reduced-density amorphous InGaZnO4 (ρ = 4.75 g cm⁻³), Ga atom (bonded to 4 O; 3.33 Å from the defect) at an O vacancy (charge +2; the missing O was bonded to 1 In and 2 Ga; nearest metals Ga at 1.9 Å, Ga at 2.0 Å, In at 2.4 Å, Ga at 3.3 Å and Ga at 3.5 Å) by r2SCAN (remark: such values missed their lab check; a learned potential made the glass) -> gallium-71 quadrupolar coupling C_Q 6.9 MHz, EFG asymmetry parameter η 0.78
amorphous multicomponent oxide with In, Ga and Zn cations in a mole ratio of 2:2:1, Ga atom (bonded to 4 O; 3.06 Å from the defect) at interstitial H (charge -1; as H on metal; nearest metals Ga at 1.7 Å, Zn at 1.8 Å, Zn at 2.7 Å, Ga at 3.0 Å and Ga at 3.1 Å) by r2SCAN (remark: such values missed their lab check; a learned potential made the glass; usually not the lowest form at this charge; the sign means little, as η is near 1) -> gallium-71 quadrupolar coupling C_Q -18.4 MHz, EFG asymmetry parameter η 0.97
amorphous multicomponent oxide with In, Ga and Zn cations in a mole ratio of 1:2:1, Ga atom (bonded to 5 O; 2.75 Å from the defect) at interstitial H (charge -1; as H on metal; nearest metals Ga at 1.6 Å, Zn at 2.1 Å, Ga at 2.7 Å, Ga at 3.1 Å and Ga at 3.2 Å) by r2SCAN (remark: such values missed their lab check; a learned potential made the glass; usually not the lowest form at this charge; includes a lasting rearrangement of the glass) -> gallium-71 quadrupolar coupling C_Q -15.7 MHz, EFG asymmetry parameter η 0.74
amorphous multicomponent oxide with In, Ga and Zn cations in a mole ratio of 5:1:6, Ga atom (bonded to 4 O; 2.57 Å from the defect) at interstitial H (charge +1; as a hydroxyl; nearest metals Zn at 2.5 Å, In at 2.5 Å, Ga at 2.6 Å, Zn at 2.7 Å and Zn at 3.0 Å) by r2SCAN (remark: such values missed their lab check; a learned potential made the glass; includes a lasting rearrangement of the glass) -> gallium-71 quadrupolar coupling C_Q -19.8 MHz, EFG asymmetry parameter η 0.57
amorphous In-Ga-Zn oxide (In:Ga:Zn = 1:3:2), Ga atom (neighbours O at 1.82, 1.86 and 1.93 Å; H at 1.55 Å; nearest metal Ga at 3.20 Å; 1.55 Å from the defect) at an O vacancy holding one H (charge -1; as H on metal; the missing O was bonded to 2 Ga and 1 Zn; nearest metals Zn at 1.2 Å, Ga at 1.8 Å, Ga at 2.2 Å, Zn at 3.1 Å and Zn at 3.6 Å) by LAK on r2SCAN geometries (remark: such values missed their lab check; a learned potential made the glass; metals trap two of the electrons, and in HSE06 such forms are almost never as stable as charge +1; includes a lasting rearrangement of the glass; the sign means little, as η is near 1) -> gallium-71 quadrupolar coupling C_Q -28.5 MHz, EFG asymmetry parameter η 0.90
amorphous multicomponent oxide with In, Ga and Zn cations in a mole ratio of 1:4:1, Ga atom (bonded to 3 O and 1 H; to 4 O without the defect; 1.66 Å from the defect) at an O vacancy holding one H (charge +1; as H on metal; the missing O was bonded to 1 In and 2 Ga; nearest metals Ga at 1.7 Å, Ga at 1.9 Å, In at 2.2 Å, Ga at 3.4 Å and In at 3.4 Å) by LAK on r2SCAN geometries (remark: such values missed their lab check; a learned potential made the glass) -> gallium-71 quadrupolar coupling C_Q -26.7 MHz
amorphous ternary oxide containing gallium and zinc in a mole ratio of 5 to 1, Ga atom (bonded to 4 O; 3.74 Å from the defect) at an O vacancy (charge 0; the missing O was bonded to 3 Ga; nearest metals Ga at 1.5 Å, Ga at 1.6 Å, Ga at 2.2 Å, Ga at 3.4 Å and Ga at 3.7 Å) by HSE06 on r2SCAN geometries (remark: such values missed their lab check; a learned potential made the glass; the sign means little, as η is near 1) -> gallium-71 quadrupolar coupling C_Q -24.0 MHz
amorphous multicomponent oxide with In, Ga and Zn cations in a mole ratio of 2:1:1, Ga atom (bonded to 5 O; 2.48 Å from the defect) at an O vacancy (charge 0; the missing O was bonded to 2 Ga and 1 Zn; nearest metals Zn at 1.5 Å, Ga at 1.6 Å, Ga at 2.3 Å, Ga at 2.5 Å and Ga at 3.4 Å) by HSE06 on r2SCAN geometries (remark: such values missed their lab check; a learned potential made the glass) -> gallium-71 quadrupolar coupling C_Q -10.2 MHz
amorphous multicomponent oxide with In, Ga and Zn cations in a mole ratio of 1:3:6, Ga atom (bonded to 4 O; to 5 O without the defect; 3.36 Å from the defect) at interstitial H (charge +1; as a hydroxyl; nearest metals Zn at 2.4 Å, Ga at 2.5 Å, Zn at 2.6 Å, Zn at 2.8 Å and Zn at 2.9 Å) by LAK on r2SCAN geometries (remark: such values missed their lab check; a learned potential made the glass; the sign means little, as η is near 1) -> gallium-71 quadrupolar coupling C_Q 11.4 MHz
amorphous Ga2O3, Ga atom (bonded to 4 O; 3.96 Å from the defect) at an O vacancy (charge 0; the missing O was bonded to 3 Ga; nearest metals Ga at 1.3 Å, Ga at 1.7 Å, Ga at 2.4 Å, Ga at 3.3 Å and Ga at 3.7 Å) by r2SCAN (remark: such values missed their lab check; a learned potential made the glass) -> gallium-71 quadrupolar coupling C_Q 22.6 MHz, EFG asymmetry parameter η 0.75
amorphous In-Ga oxide (In:Ga = 2:1), Ga atom (bonded to 4 O; 3.23 Å from the defect) at an O vacancy holding one H (charge -1; as H on metal; the missing O was bonded to 2 In and 1 Ga; nearest metals In at 1.4 Å, In at 1.9 Å, Ga at 2.2 Å, In at 3.4 Å and In at 3.4 Å) by LAK on r2SCAN geometries (remark: such values missed their lab check; a learned potential made the glass; metals trap two of the electrons, and in HSE06 such forms are almost never as stable as charge +1) -> gallium-71 quadrupolar coupling C_Q 22.3 MHz
amorphous multicomponent oxide with In, Ga and Zn cations in a mole ratio of 1:1:2, Ga atom (bonded to 4 O at 1.80 to 1.92 Å) (the higher in coupling of 2 such), sample 2, generated by quenching, no defect introduced by r2SCAN (remark: such values missed their lab check; a learned potential made the glass) -> gallium-71 quadrupolar coupling C_Q 23.7 MHz, EFG asymmetry parameter η 0.35
amorphous multicomponent oxide with In, Ga and Zn cations in a mole ratio of 4:1:1, Ga atom (bonded to 5 O; 3.75 Å from the defect) at interstitial H (charge -1; as a hydroxyl; nearest metals Zn at 2.3 Å, In at 2.5 Å, In at 2.6 Å, In at 2.6 Å and In at 2.8 Å) by HSE06 on r2SCAN geometries (remark: such values missed their lab check; a learned potential made the glass; it may ionize in a larger cell; metals trap two of the electrons, and in HSE06 such forms are almost never as stable as charge +1) -> gallium-71 quadrupolar coupling C_Q -21.3 MHz
amorphous In-Ga-Zn oxide (In:Ga:Zn = 5:1:3), Ga atom (bonded to 4 O; 3.81 Å from the defect) at an O vacancy (charge 0; the missing O was bonded to 3 In and 1 Zn; nearest metals Zn at 1.6 Å, In at 2.0 Å, In at 2.2 Å, In at 2.4 Å and In at 3.6 Å) by r2SCAN (remark: such values missed their lab check; a learned potential made the glass; it may ionize in a larger cell) -> gallium-71 quadrupolar coupling C_Q 14.0 MHz, EFG asymmetry parameter η 0.70
amorphous ternary oxide containing gallium and zinc in a mole ratio of 1 to 1, Ga atom (neighbours O at 1.82, 1.86 and 1.88 Å; H at 1.57 Å; nearest metal Zn at 3.04 Å; 1.57 Å from the defect) at interstitial H (charge -1; as H on metal; nearest metals Ga at 1.6 Å, Ga at 2.2 Å, Ga at 3.0 Å, Zn at 3.1 Å and Zn at 3.3 Å) by r2SCAN (remark: such values missed their lab check; a learned potential made the glass; usually not the lowest form at this charge) -> gallium-71 quadrupolar coupling C_Q 13.3 MHz, EFG asymmetry parameter η 0.46
amorphous Ga-Zn oxide (Ga:Zn = 1:2), Ga atom (bonded to 4 O at 1.80 to 1.90 Å) (the lower in coupling of 2 such), defect-free, quenched sample 1 by r2SCAN (remark: such values missed their lab check; a learned potential made the glass) -> gallium-71 quadrupolar coupling C_Q 15.1 MHz, EFG asymmetry parameter η 0.50
amorphous ternary oxide containing gallium and zinc in a mole ratio of 2 to 1, Ga atom (bonded to 5 O at 1.87 to 2.19 Å), sample 1, generated by quenching, no defect introduced by HSE06 on r2SCAN geometries (remark: such values missed their lab check; a learned potential made the glass) -> gallium-71 quadrupolar coupling C_Q 8.4 MHz
amorphous multicomponent oxide with In, Ga and Zn cations in a mole ratio of 1:1:4, Ga atom (bonded to 4 O; 3.58 Å from the defect) at interstitial H (charge -1; as H on metal; nearest metals In at 1.8 Å, In at 2.0 Å, Zn at 3.0 Å, Zn at 3.0 Å and Zn at 3.2 Å) by r2SCAN (remark: such values missed their lab check; a learned potential made the glass; usually not the lowest form at this charge; includes a lasting rearrangement of the glass) -> gallium-71 quadrupolar coupling C_Q -11.2 MHz, EFG asymmetry parameter η 0.60
amorphous multicomponent oxide with In, Ga and Zn cations in a mole ratio of 3:1:2, Ga atom (bonded to 4 O at 1.80 to 1.91 Å), sample 6, generated by quenching, no defect introduced by HSE06 on r2SCAN geometries (remark: such values missed their lab check; a learned potential made the glass) -> gallium-71 quadrupolar coupling C_Q 26.3 MHz
amorphous ternary oxide containing indium and gallium in a mole ratio of 1 to 2, Ga atom (bonded to 4 O; 3.77 Å from the defect) at interstitial H (charge +1; as a hydroxyl; nearest metals Ga at 2.5 Å, Ga at 2.5 Å, Ga at 2.7 Å, Ga at 3.3 Å and Ga at 3.5 Å) by HSE06 on r2SCAN geometries (remark: such values missed their lab check; a learned potential made the glass) -> gallium-71 quadrupolar coupling C_Q -12.6 MHz